DFT results

ordered In0.25Al0.75As0.75P0.25 (Amm2) by HSE06 => calculated smallest direct gap 1.837 eV, median energy of the optical transitions 5.215 eV